monoclinic HfO2 [P21/c], Si on Hf's site next to a vacancy of O, charge -1, spin 1/2, on the O site with 3 Hf at a mean 2.08 Å, about C1 symmetry, nucleus: Hf with 7 O at 2.03 to 2.25 Å, 3.41 Å from the atom with the most spin by DFT-HSE06 (remark: the isotropic part lacks core polarization) → ¹⁷⁷Hf principal hyperfine coupling constant (smallest in magnitude) 16.3 MHz, ¹⁷⁷Hf A-tensor eigenvalue of intermediate magnitude 16.9 MHz, principal component of A(¹⁷⁷Hf) with the largest absolute value 19.1 MHz
tetragonal hafnium silicate [I4₁/amd], V_Si defect, charge +1, spin 3/2, about Cs symmetry, nucleus: Hf with 8 O at 2.11 to 2.22 Å, 4.63 Å from the atom with the most spin by DFT-HSE06 (remark: this charge is never the stable one; a lower, rearranged state exists; the state is in doubt; the ground state is unsure; the isotropic part lacks core polarization) → ¹⁷⁷Hf principal hyperfine coupling constant (smallest in magnitude) -5.12 MHz, ¹⁷⁷Hf A-tensor eigenvalue of intermediate magnitude -5.32 MHz, principal component of A(¹⁷⁷Hf) with the largest absolute value -6.04 MHz
HfZrO4 [Pc], Ge on Hf's site, polar orthorhombic phase, Hf and Zr in alternate (001) planes, charge +1, spin 1/2, about C1 symmetry, nucleus: Hf with 7 O at 2.09 to 2.25 Å, 3.7 Å from the atom with the most spin by DFT-HSE06 (remark: the isotropic part lacks core polarization) → ¹⁷⁷Hf principal hyperfine coupling constant (smallest in magnitude) -7.43 MHz, ¹⁷⁷Hf A-tensor eigenvalue of intermediate magnitude -7.93 MHz, principal component of A(¹⁷⁷Hf) with the largest absolute value -8.18 MHz